LMBJ run on In2Ga3P3S3 (space group Pm), neutral missing P atom (next to 4 Ga), supercell of 33 atoms (remark: doubtful) finished: cell spin magnetic moment = 0.339 μ_B, maximum spin magnetic moment on a single atom = 0.108 μ_B
DFT-LDA run on Cd2HgS2Se (space group Imm2), As atom occupying a Se lattice site, 1 out of 5 (remark: doubtful: the moment doesn't fit the electron count, so bands are partly filled on this k-mesh) finished: cell spin magnetic moment = 0.674 μ_B, maximum spin magnetic moment on a single atom = 0.203 μ_B
r2SCAN meta-GGA run on hexagonal tungsten trioxide (space group P6/mmm), Ti atom occupying a W lattice site, 16.7% Ti doping (remark: doubtful) finished: cell spin magnetic moment = 2 μ_B, maximum spin magnetic moment on a single atom = 0.227 μ_B
r2SCAN meta-GGA run on CdI2, neutral Cd vacancy in a sheet, 36-atom cell finished: cell spin magnetic moment = 2 μ_B, maximum spin magnetic moment on a single atom = 0.174 μ_B
r2SCAN+D3(BJ)-ATM run on RbLi2YCl6 (space group R-3), neutral Li interstitial, supercell of 40 atoms finished: cell spin magnetic moment = 1 μ_B, maximum spin magnetic moment on a single atom = 0.165 μ_B
PBEsol+SOC run on fergusonite lutetium niobate (space group C2/c), Na atom occupying a Nb lattice site, 1 out of 4 finished: cell spin magnetic moment = 3.991 μ_B, maximum spin magnetic moment on a single atom = 0.625 μ_B, largest orbital moment magnitude on any atom = 0.019 μ_B
DFT-LDA run on P4N6O (space group Pnnm), Ge atom occupying a P lattice site (next to 4 N), 1 out of 16 finished: cell spin magnetic moment = 0.947 μ_B, maximum spin magnetic moment on a single atom = 0.126 μ_B
DFT (PBEsol) run on Sc2Pd (space group Fd-3m), Ag substituting for Pd, 1 in 8 (remark: doubtful: the moment doesn't fit the electron count, so bands are partly filled on this k-mesh) finished: cell spin magnetic moment = 0.757 μ_B, maximum spin magnetic moment on a single atom = 0.044 μ_B
r2SCAN+rVV10 run on Cd9Al2Zn13O24 (space group P3), pair in the far arrangement (remark: doubtful: the moment doesn't fit the electron count, so bands are partly filled on this k-mesh) finished: cell spin magnetic moment = 0.592 μ_B, maximum spin magnetic moment on a single atom = 0.032 μ_B
HLE16 run on GeClBr (space group Pmn21), Sb atom occupying a Ge lattice site, 1 out of 8 finished: cell spin magnetic moment = 0.998 μ_B, maximum spin magnetic moment on a single atom = 0.401 μ_B
DFT-LDA run on H2FePO5 (space group C2/c), Mn atom occupying a Fe lattice site, 1 out of 4 (remark: not the ground state) finished: cell spin magnetic moment = 19 μ_B, maximum spin magnetic moment on a single atom = 4.174 μ_B
r2SCAN+D4 run on CuZnP2O7 (space group C2), neutral Cu interstitial, 33-atom cell finished: cell spin magnetic moment = 2 μ_B, maximum spin magnetic moment on a single atom = 0.549 μ_B